quartz (SiO2) (P3_221), vanadium on the silicon site, charge 0, spin 1/2, about C2 symmetry, nucleus: V with 4 O at 1.76 to 1.77 Å, part of the defect and with the most spin | HSE (remark: transition-metal guests' couplings missed their lab check; the orbital term is left out, and may be large) | vanadium-51 axial hyperfine parameter b (with A∥ = a + 2b): -96.7 MHz